First-principles data

## MoO₈SiY₂ (I4̄, #82)
r2SCAN results
conduction-band effective mass: 3.40 m_e

## AgAuBa₄I₂ (P2/m, #10)
r2SCAN+rVV10 results
plasma frequency ω_p: 1.07 eV
Fermi-surface rms average of v_F: 3.22 ×10⁵ m/s
bulk resistivity × electron mean free path: 145 ×10⁻¹⁶ Ω m²
plasma frequency along the direction where it is lowest: 0.51 eV
ω_p,max: 1.27 eV
ρ_0λ along the best axis: 105 ×10⁻¹⁶ Ω m²

## Mg₂Sr₂Zn₃ (C2/m, #12)
r2SCAN results
strontium 4d density of states at the Fermi energy per eV per strontium atom: 0.68
zinc 3d density of states at the Fermi energy per eV per zinc atom: 0.005

## Hf₂Zn₆Zr (P6/mmm, #191)
r2SCAN results
principal component of the electric field gradient at the hafnium site: -29.9 ×10²¹ V/m²
EFG asymmetry (Hf): 0.00
magnitude of C_Q(Hf): 2437 MHz
highest Hf NQR frequency: 522 MHz
principal component of the electric field gradient at the zirconium site: -12.0 ×10²¹ V/m²
EFG asymmetry (Zr): 0.00

## Mo₆Nb (R3̄m, #166)
r2SCAN results
elastic constant C11: 405 GPa
elastic constant C12: 174 GPa
elastic constant C13: 195 GPa
elastic constant C33: 384 GPa
elastic constant C44: 138 GPa
elastic constant C14: -30.6 GPa

## AuBa₄Pt (P4/mmm, #123)
r2SCAN results
ε_1 at 633 nm: -4.6
ε″(633 nm): 4.1

## MoO₈P₂Pb (C2/c, #15)
HSE06 results
calculated E_gap: 1.87 eV

## Ag₂SnY₂ (P4/mbm, #127)
r2SCAN results
DOS at E_F: 0.50 per eV per atom